Calculated properties

HSE06-D3(BJ)//r2SCAN+rVV10 with a CCSD(T) cluster correction predicts that the etch step (*O)2SiF2 + HF(g) + HF(g) → (*O)SiF3 + *OH + HF(g) (HF breaking the Si-O back bond, with a second HF as the proton's relay; once the site has reacted with 1 HF) on amorphous SiO2 with 4.1 F per nm² (at the Si that starts bonded to F at 1.56, F at 1.57, O at 1.60 and O at 1.60 Å, whose 1.60 Å bond breaks, 1.45 nm² cell) (remark: r2SCAN+rVV10 missed its lab check on barriers; a higher saddle may lie on the way; one patch of a glass that a learned potential made; one site of one small amorphous model; the surface is metastable, as it has a lower form) has an activation barrier (from the adsorbed state) of 1.12 eV, a transition-state energy (relative to the separated reactants) of 0.43 eV and a reverse barrier (from the adsorbed products) of 1.37 eV. harmonic transition-state theory on optB88-vdW//rev-vdW-DF2 predicts that the reaction Si3H8* → SiH3SiH2* + SiH3* on Si-terminated NiSi2(111) precovered with 5.2 CH2CHCH2 per nm² (1.15 nm² cell) (remark: the same calculation in rev-vdW-DF2 missed its lab check on clean surfaces' barriers; the layer has a lower arrangement that the search missed; the surface itself rearranges; the search may have missed a lower arrangement of the layer; no saddle, and the path may rise further) has a log10 of the reaction probability per collision from the gas (300 °C, if the layer doesn't block it) of -21.9. HSE06 gives Nb_Zr-Ga_Zr in monoclinic zirconia (P21/c, monoclinic) (charge +1, spin 1/2, about C1 symmetry, nucleus: Zr with 7 O at 2.04 to 2.31 Å, 2.31 Å from the atom with the most spin) (remark: a lower, rearranged state exists; the isotropic part is numerically unsure by about 3 MHz; the isotropic part lacks core polarization) a principal ⁹¹Zr hyperfine value (smallest in size) of 8.34 MHz, a principal ⁹¹Zr hyperfine value (middle in size) of 8.87 MHz and a principal ⁹¹Zr hyperfine value (largest in size) of 10.4 MHz. ωB97M-V/C-PCM//B3LYP-D4 gives the aqueous cleavage of the Ti-O bond of Ti(OH)2F-OTi(OH)3 (a cluster model of TiO2) by HF with H3O⁺ (3 further explicit waters, etchant at 1 mol/L, its parts already together, a path on which the metal first binds the new group) (remark: this method missed its lab check; the change with temperature is unreliable; the metal has fewer neighbors than in many solids, so may react far more easily than its film; the metal may hold too few waters; ωB97M-V's barriers on metals are below measured ones; forms with a further bridge, which can be much lower, were left out) a log10 of the Eyring rate per bond in s⁻¹ (80 °C, 1 mol/L of preassociated etchant) of 1.6.